[r2SCAN meta-GGA] NbNaS2 (P6_3/mmc): E_f = -1.44 eV atom⁻¹
[r2SCAN meta-GGA] Au3Ta (Pm-3m): E_f = 0.29 eV atom⁻¹